Simulation summary

r2SCAN meta-GGA predicts that Ta_Al at the Σ3 (111)[1$\bar{1}$0] STGB in CsCl-type RhAl (replacing Al at the most open boundary site, coverage of one solute atom per 0.61 nm²) (remark: not checked against measurements) has an impurity segregation energy with respect to a substitutional lattice site in bulk RhAl (negative if bound) of -0.08 eV.
r2SCAN meta-GGA gives Rh replacing Al at the coincidence interface of RhAl(110) with O-terminated α-quartz SiO$_{2}$(0001) (antisite on the Al sublattice at 0.8 Å from the interfacial plane, 1.25 nm² per antisite, 10:6 supercell matching, rotation 0°, in-plane strain in SiO$_{2}$ of 0.9% and -1.1%) (remark: not checked against measurements; an idealized interface, with no sites tried inside the SiO2; the partner has distorted) an impurity segregation energy with respect to a substitutional lattice site in bulk RhAl (negative if bound) of 0.46 eV.